formula & case & method & remark & result \\
\hline
reaction Ir(CH2CHCHCH2)(Cp)* + O* → Ir(cyclo[CCHCHCHCH])(CH2CHCHCH2)* + OH* on Ir(111) & - & rev-vdW-DF2 & a lower path, on which other bonds change too, may exist & length of the breaking C-H bond in the transition state 1.33 Å; d(H–O) at the transition state for the incipient bond 1.40 Å; TS imaginary mode frequency with a frozen slab (absolute value) 1067 cm-1; net Bader charge of the adsorbate at the transition state -0.41 e; ΔZPE‡ (forward) -0.10 eV \\
HCO* → CO* + H* on the Mo/Si-terminated (110) surface of tetragonal MoSi$_{2}$ & - & rev-vdW-DF2 & - & length of the breaking C-H bond in the transition state 1.16 Å; TS imaginary mode frequency with a frozen slab (absolute value) 349 cm-1; net Bader charge of the adsorbate at the transition state -0.63 e; ΔZPE‡ (forward) -0.10 eV \\
the reaction CH3C(CH2)CH3* → CH3C(CH)CH3* + H* on Ru(10-15) & - & rev-vdW-DF2 & - & length of the breaking C-H bond in the transition state 1.63 Å; TS imaginary mode frequency with a frozen slab (absolute value) 827 cm-1; net Bader charge of the adsorbate at the transition state -0.34 e; ΔZPE‡ (forward) -0.14 eV \\
CH$_{3}$CHCHC(CH$_{3}$)O* → CH$_{3}$CCHC(CH$_{3}$)O* + H* on Mo(110) & - & rev-vdW-DF2 & - & length of the breaking C-H bond in the transition state 1.46 Å; TS imaginary mode frequency with a frozen slab (absolute value) 811 cm-1; net Bader charge of the adsorbate at the transition state -1.61 e; ΔZPE‡ (forward) -0.10 eV \\
H loss from C$_{2}$H$_{5}$* to give CH$_{3}$CH* and H* on the N-terminated (10-11) facet of epsilon-TaN & - & rev-vdW-DF2 & - & length of the breaking C-H bond in the transition state 1.51 Å; TS imaginary mode frequency with a frozen slab (absolute value) 1060 cm-1; net Bader charge of the adsorbate at the transition state -0.80 e; ΔZPE‡ (forward) -0.15 eV \\
dissociation of adsorbed CHNH into CNH* and H* on Si-terminated CoSi$_{2}$(111) & - & rev-vdW-DF2 & the barrier may be too low, as DFT didn't follow the whole path & length of the breaking C-H bond in the transition state 1.51 Å; TS imaginary mode frequency with a frozen slab (absolute value) 679 cm-1; net Bader charge of the adsorbate at the transition state -1.35 e; ΔZPE‡ (forward) -0.17 eV \\
CH$_{2}$OH(ads) → CHOH(ads) + H(ads) on NiAl(110) with mixed Al/Ni termination & - & rev-vdW-DF2 & - & length of the breaking C-H bond in the transition state 1.74 Å; TS imaginary mode frequency with a frozen slab (absolute value) 749 cm-1; net Bader charge of the adsorbate at the transition state -1.07 e; ΔZPE‡ (forward) -0.15 eV \\
cyclo[CH$_{2}$CH$_{2}$CH$_{2}$CH$_{2}$CH$_{2}$]* ⟶ cyclo[CH$_{2}$CH$_{2}$CH$_{2}$CH$_{2}$CH]* + H* on NbSi$_{2}$(10-12) with Si termination & - & rev-vdW-DF2 & - & length of the breaking C-H bond in the transition state 1.85 Å; TS imaginary mode frequency with a frozen slab (absolute value) 260 cm-1; net Bader charge of the adsorbate at the transition state -0.68 e; ΔZPE‡ (forward) -0.15 eV \\
CH$_{3}$CC* → CH$_{2}$CC* + H* step on the Si-terminated RhSi(011) slab (MnP prototype, axes b < a < c) & - & rev-vdW-DF2 & - & length of the breaking C-H bond in the transition state 2.04 Å; TS imaginary mode frequency with a frozen slab (absolute value) 330 cm-1; net Bader charge of the adsorbate at the transition state -1.66 e; ΔZPE‡ (forward) -0.20 eV \\
cyclo[CH(O)CHCHCHCHCHCHCH](ads) + O(ads) → cyclo[C(O)CHCHCHCHCHCHCH](ads) + OH(ads) on Cu(111) & - & rev-vdW-DF2 & - & length of the breaking C-H bond in the transition state 1.32 Å; d(H–O) at the transition state for the incipient bond 1.31 Å; TS imaginary mode frequency with a frozen slab (absolute value) 1316 cm-1; net Bader charge of the adsorbate at the transition state -1.37 e; ΔZPE‡ (forward) -0.16 eV \\
CH$_{3}$O* -> HCHO* + H* on IrSi(011) with Si termination, in the b < a < c setting & - & rev-vdW-DF2 & - & length of the breaking C-H bond in the transition state 1.55 Å; TS imaginary mode frequency with a frozen slab (absolute value) 931 cm-1; net Bader charge of the adsorbate at the transition state -0.74 e; ΔZPE‡ (forward) -0.15 eV \\
CH$_{3}$C(CH)NH$_{2}$* → CH$_{3}$C(C)NH$_{2}$* + H* on Rh(111) & - & rev-vdW-DF2 & - & length of the breaking C-H bond in the transition state 1.56 Å; TS imaginary mode frequency with a frozen slab (absolute value) 797 cm-1; net Bader charge of the adsorbate at the transition state -0.17 e; ΔZPE‡ (forward) -0.13 eV \\
elementary step CH$_{3}$NH* → CH$_{2}$NH* + H* on the Si-terminated (210) surface of TiSi (cell with b < c < a) & - & rev-vdW-DF2 & - & length of the breaking C-H bond in the transition state 1.69 Å; TS imaginary mode frequency with a frozen slab (absolute value) 865 cm-1; net Bader charge of the adsorbate at the transition state -1.14 e; ΔZPE‡ (forward) -0.19 eV \\
the reaction CH2CH* → C2H2* + H* on Al-terminated Al3Ta(110) & - & rev-vdW-DF2 & - & length of the breaking C-H bond in the transition state 1.62 Å; TS imaginary mode frequency with a frozen slab (absolute value) 682 cm-1; net Bader charge of the adsorbate at the transition state -2.07 e; ΔZPE‡ (forward) -0.16 eV \\
the reaction Ru(acac)* → Ru(CH3C(O)CC(CH3)O)* + H* on Ru/Si-terminated CsCl-type RuSi(110) & acac: acetylacetonate & rev-vdW-DF2 & the barrier may be too low, as DFT didn't follow the whole path & length of the breaking C-H bond in the transition state 1.56 Å; TS imaginary mode frequency with a frozen slab (absolute value) 679 cm-1; net Bader charge of the adsorbate at the transition state -1.34 e; ΔZPE‡ (forward) -0.19 eV \\
HCO* dissociation to CO* + H* on the (110) face of the γ phase of TiAl, Al-terminated & - & rev-vdW-DF2 & - & length of the breaking C-H bond in the transition state 1.55 Å; TS imaginary mode frequency with a frozen slab (absolute value) 806 cm-1; net Bader charge of the adsorbate at the transition state -2.19 e; ΔZPE‡ (forward) -0.15 eV \\